DFT results

Compound & Space group & Case & Method & Bulk modulus B$_{0}$ [GPa] & experiment \\
\hline
ZnAgPt$_{2}$ & P4/mmm, no. 123 & - & PET-OMAD-S (machine-learned potential) & 178 & - \\
SrSbFeMnO$_{6}$ & R3, no. 146 & - & PET-OMat-S (machine-learned potential) & 116 & - \\
In$_{5}$BN$_{6}$ & P31m, no. 157 & - & GFN1-xTB (tight binding) & 99 & - \\
ordered In$_{0.5}$Ga$_{0.5}$P & P$\bar{4}$m2, no. 115 & on the lattice of InGaAs2 & PET-OMAD-S+D3(BJ) (machine-learned potential) & 44 & - \\
Ti2NbHfO8 & Cmm2 & - & SevenNet-0 (machine-learned potential) & 200 & - \\
In4Te2SeS & P3m1 & - & PET-OMat-S+D3(BJ) (machine-learned potential) & 28 & - \\
Sn$_{3}$Pb$_{4}$Se$_{7}$ & R3m, no. 160 & - & MACE-MPA-0 (machine-learned potential) & 45 & - \\
Sr$_{2}$PNbO$_{6}$ & P4/mmm, no. 123 & - & SevenNet-l3i5 (machine-learned potential) & 151 & - \\
WVTaC$_{2}$ & R3m, no. 160 & - & PET-OMAD-S (machine-learned potential) & 271 & - \\
Sb$_{2}$AlP$_{3}$ & P$\bar{3}$m1, no. 164 & - & PET-OMat-S (machine-learned potential) & 82 & - \\
CeBaNaPO$_{6}$ & F$\bar{4}$3m, no. 216 & - & MACE-MPA-0 (machine-learned potential) & 134 & - \\
ordered HgS$_{0.8}$Se$_{0.2}$ & R3m, no. 160 & - & Stillinger-Weber (force field) & 65 & - \\
yttria & P2$_{1}$/m, no. 11 & - & MACE-MPA-0 (machine-learned potential) & 139 & Y2O3 (Ia-3): bulk modulus 145 GPa \\
AlCuTi$_{2}$ & Pmmm, no. 47 & - & PET-OMat-S (machine-learned potential) & 114 & - \\
perovskite barium tin oxide & - & - & rigid-ion Morse (force field) & 154 & bulk modulus 146 GPa (cubic, ceramic) \\
TiSiO4 & P-421m & - & r²SCAN+D3(BJ)-ATM & 270 & - \\
ordered Sn$_{0.5}$Si$_{0.5}$S$_{0.5}$Se$_{1.5}$ & P3m1, no. 156 & - & PET-MAD-S 1.6+D3(BJ) (machine-learned potential) & 37 & - \\
BiInN2 & P4/mmm & - & DFT (PBE) & 132 & - \\
VHfSi$_{2}$ & Pmmm, no. 47 & - & r2SCAN meta-GGA & 145 & - \\
Ni$_{2}$Th & Fd$\bar{3}$m, no. 227 & on the lattice of ThIr2 & DFT (PBEsol) & 64 & - \\
ordered CdS$_{0.2}$Se$_{0.4}$Te$_{0.4}$ & R3m, no. 160 & - & PET-OMAD-S (machine-learned potential) & 47 & - \\
zirconium monogermanide & Fm$\bar{3}$m, no. 225 & - & DFT (PBEsol) & 120 & - \\
ScSb$_{3}$Se$_{2}$Te$_{4}$ & R3m, no. 160 & - & MACE-MPA-0+D3(BJ) (machine-learned potential) & 33 & - \\
PbWO$_{4}$ & Pnna, no. 52 & - & MACE-MPA-0 (machine-learned potential) & 58 & PbWO4 (scheelite type, I41/a): bulk modulus 64 GPa (high-pressure unit-cell compression) \\
Ta3Nb2C5 & C2/m & - & PET-OMat-S (machine-learned potential) & 302 & - \\
Mg$_{3}$GeO$_{4}$ & Cmmm, no. 65 & - & MACE-MPA-0 (machine-learned potential) & 143 & - \\
B32 lithium aluminide & - & - & PET-MAD-S 1.6 (machine-learned potential) & 46 & - \\
h-boron nitride & P6$_{3}$/mmc, no. 194 & - & GFN1-xTB (tight binding) & 127 & bulk modulus 36.7 GPa (h-BN) \\
Nb$_{2}$Se$_{5}$ & Pbam, no. 55 & - & MACE-MPA-0 (machine-learned potential) & 7 & - \\
Ba2ZrPbO6 & P4/mmm & - & MACE-MPA-0 (machine-learned potential) & 125 & - \\
ordered WGe$_{0.5}$Si$_{1.5}$ & Cmmm, no. 65 & - & DFT (PBEsol) & 222 & - \\
B$_{3}$AlP$_{3}$As & P3m1, no. 156 & - & PET-MAD-S 1.6 (machine-learned potential) & 119 & - \\